formula & system & functional & remark & result \\
\hline
Si(100)-(2×1) with one OH and one H on each dimer, all OH on the same side of the dimer row & etch step (*Si)2(*SiH)Si(OH) + HF(g) → (*Si)2SiF(OH) + *SiH2 (HF breaking the Si-Si dimer bond), lateral cell area of 1.18 nm² & HSE06-D3(BJ)//r2SCAN+rVV10 & not checked against measurements & adsorption energy before reaction (negative if bound) -0.69 eV; ΔE_rxn (separated reactants → product) -1.31 eV \\
α-cristobalite SiO₂(101) with an F coverage of 4.9 nm⁻² & ligand transfer F* + SOCl2 → Cl* + SOFCl, which hands Cl to a top Si atom (originally bonded to 3 O and 1 F), lateral cell area of 1.63 nm² & rev-vdW-DF2//r2SCAN+rVV10 & not checked against measurements & adsorption energy before reaction (negative if bound) -0.28 eV; E_rxn, isolated reactants to isolated products 0.50 eV; reaction energy before product desorption, relative to the separated reactants 0.34 eV; product desorption energy 0.15 eV \\
a-Si₂N₂O (1.7 NH₂ nm⁻², 3.4 OH nm⁻², 3.4 NH nm⁻²) & etch step (*NH)2(*O)Si(OH) + H2O(g) → (*NH)(*O)Si(OH)2 + *NH2 (H2O breaking the Si-N back bond), Si site with initial bond lengths Si-O 1.62, 1.66 Å and Si-N 1.70, 1.73 Å, breaking the 1.73 Å bond, 1.18 nm² cell & rev-vdW-DF2//r2SCAN+rVV10 & not checked against measurements; one patch of a glass that a learned potential made; one site of one small amorphous model; the surface is metastable, as it has a lower form & reactant adsorption energy (negative if bound) -0.68 eV; ΔEr for the best of the sites examined (separated reactants to product) -0.85 eV \\
fluorinated (110) face of rutile-phase SnO₂ carrying 9.3 fluorine atoms per square nanometer & ligand transfer F* + BCl3 → Cl* + BFCl2, which hands Cl to a top Sn atom (originally bonded to 5 O and 1 F), lateral cell area of 1.29 nm² & r2SCAN+rVV10 & not checked against measurements; sensitive to the slab's thickness & adsorption energy before reaction (negative if bound) -0.42 eV; E_rxn, isolated reactants to isolated products -0.83 eV; reaction energy before product desorption, relative to the separated reactants -1.14 eV; product desorption energy 0.31 eV \\
clean AlN(000-1)-(2×2) surface with Al adatoms & reaction SiH4(g) → SiH3* + H* (dissociative adsorption; SiH3 goes to the Al adatom and H to the N rest atom) at an adatom and the nearest rest atom (bare Al and bare N), 1.00 nm² slab cell & rev-vdW-DF2//r2SCAN+rVV10 & not checked against measurements & adsorption energy before reaction (negative if bound) -0.55 eV; reaction energy ΔE, separated reactants → product -2.46 eV; energy of reaction from isolated reactants to product, at the best site identified -2.85 eV \\
H-terminated Ge(001)-(2×1) & reaction SiH2Cl2(g) + H* → SiHCl2* + H2(g) (exchange with a surface group; the two bonds swap partners) at a surface Ge atom, 2.56 nm² slab cell & RPBE//r2SCAN+rVV10 & not checked against measurements & adsorption energy before reaction (negative if bound) 0.24 eV; energy of reaction between isolated reactants and isolated products 0.05 eV; reaction energy ΔE, separated reactants → adsorbed products (before desorption) 0.16 eV; desorption energy of the gaseous product -0.11 eV \\
H-covered GaN(0001) & reaction AlCl3(g) + H* → AlCl2* + HCl(g) (exchange with a surface group; the molecule's Cl atom bonds to the surface group's H atom, and the rest of the molecule stays on the surface) at a surface Ga atom, H on three top atoms in four, 1.05 nm² cell & HSE06-D3(BJ)//r2SCAN+rVV10 & not checked against measurements & adsorption energy before reaction (negative if bound) -1.84 eV; energy of reaction between isolated reactants and isolated products -0.27 eV; reaction energy ΔE, separated reactants → adsorbed products (before desorption) -1.03 eV; desorption energy of the gaseous product 0.76 eV \\
otherwise hydrogen-covered (000-1) face of 4H-SiC with bilayer steps & reaction B(CH3)3(g) → B(CH3)2* + CH3* (dissociative adsorption; B(CH3)2 goes to the C atom and CH3 to the Si atom) at an atom of a step's edge and a top atom bonded to it (bare Si and bare C), 2.62 nm² slab cell & r2SCAN+rVV10 & not checked against measurements & adsorption energy before reaction (negative if bound) -0.95 eV; reaction energy ΔE, separated reactants → product -2.86 eV \\
β-phase Si₃N₄(0001) with surface group densities of 6.0 nm⁻² (NH₂) and 6.0 nm⁻² (NH) & reaction N-H* + SiH(NMe2)3 → N-Si(NMe2)3* + H2 (first ligand exchange), 1.50 nm² slab cell & rev-vdW-DF2//r2SCAN+rVV10 & not checked against measurements & adsorption energy before reaction (negative if bound) -0.53 eV; energy of reaction between isolated reactants and isolated products -0.57 eV; reaction energy ΔE, separated reactants → adsorbed products (before desorption) 0.00 eV \\
H-passivated In₀.₂₅Ga₀.₇₅N(0001), except at the reaction site & reaction NH3(g) + CH3* → NH2* + CH4(g) (exchange with a surface group; the molecule's H atom bonds to the surface group's C atom, and the rest of the molecule stays on the surface) at a surface Ga atom, 0.75 ML H coverage, H on an adjacent Ga, 1.11 nm² surface cell & ωB97M-V//r2SCAN+rVV10 & not checked against measurements; one random arrangement of the alloy & adsorption energy before reaction (negative if bound) -1.80 eV; energy of reaction between isolated reactants and isolated products -0.37 eV; reaction energy ΔE, separated reactants → adsorbed products (before desorption) -0.71 eV; desorption energy of the gaseous product 0.34 eV \\
hydroxylated m-HfO₂(-111) with 2.3 terminal and 2.3 bridging OH groups per nm² & reaction O-H* + Hf(OiPr)4 → O-Hf(OiPr)3* + iPrOH (first ligand exchange), 1.31 nm² slab cell & RPBE//r2SCAN+rVV10 & not checked against measurements & adsorption energy before reaction (negative if bound) -0.19 eV; energy of reaction between isolated reactants and isolated products -0.63 eV; reaction energy ΔE, separated reactants → adsorbed products (before desorption) 0.35 eV; desorption energy of the gaseous product -0.99 eV \\
TiO₂ (rutile, P4₂/mnm, clean (110) surface) & etch step CCl4(g) → CCl2 (on 1 O) + 2 Cl (each on 1 Ti) (CCl4 breaking its C-Cl bond), lateral cell area of 1.15 nm² & RPBE//r2SCAN+rVV10 & not checked against measurements; sensitive to the slab's thickness & adsorption energy before reaction (negative if bound) 0.45 eV; ΔE_rxn (separated reactants → product) -1.25 eV \\
F-terminated α-Al₂O₃(0001) (15.3 F/nm²) & ligand transfer F* + TiCl4 → Cl* + TiFCl3, which hands Cl to a top Al atom (originally bonded to 3 O and 3 F), lateral cell area of 1.37 nm² & RPBE//r2SCAN+rVV10 & not checked against measurements & adsorption energy before reaction (negative if bound) 0.19 eV; reaction energy with the surface in its lowest-energy configuration found, separated reactants to separated products 1.05 eV \\
W(110), with half a layer of O in threefold hollows (2×1) & etch step *W + *OH + HCl(g) → *W-Cl + H2O(g) (HCl turning OH into H2O; once the site has reacted with 1 HCl), 1.13 nm² cell & r2SCAN+rVV10 & not checked against measurements & adsorption energy before reaction (negative if bound) -0.49 eV; E_rxn, isolated reactants to isolated products -0.12 eV; lowest reaction energy found among the sites, separated reactants to separated products -0.41 eV; reaction energy before product desorption, relative to the separated reactants -0.86 eV \\
clean NiSi(010) (Pnma setting, b the shortest axis) & etch step NF3(g) → F (on 1 Si) + NF2 (on 1 Si) (NF3 breaking its N-F bond), lateral cell area of 1.13 nm² & r2SCAN+rVV10 & not checked against measurements; the surface is metastable, as it has a lower form & adsorption energy before reaction (negative if bound) -0.45 eV; ΔE_rxn (separated reactants → product) -4.69 eV \\
clean Si(001)-2×1 & reaction GeH4(g) → GeH3* + H* (dissociative adsorption; GeH3 goes to the P atom and H to the Si atom) at the two atoms of one dimer (bare Si and bare P), 2.36 nm² cell & r2SCAN+rVV10 & not checked against measurements & adsorption energy before reaction (negative if bound) -0.16 eV; reaction energy ΔE, separated reactants → product -1.60 eV \\